FeCoMgO4 [P4_122, tetragonal]; r²SCAN+U; E above hull: 34 meV per atom; density: 4.75 g/cc
SnIn9Ca2 [P4/mmm, tetragonal]; DFT (r2SCAN); E above hull: 65 meV per atom